compound  system  functional  remark  solute segregation energy from its most stable site in bulk Cu to the most favourable segregation site (negative for exothermic segregation) [eV]
Ag at the Σ9 (111)/(-1-15)[1-10] asymmetric tilt grain boundary in fcc Cu  1.0 solute atoms per nm²  r²SCAN  this method missed its lab check; a lower structure may exist  -0.44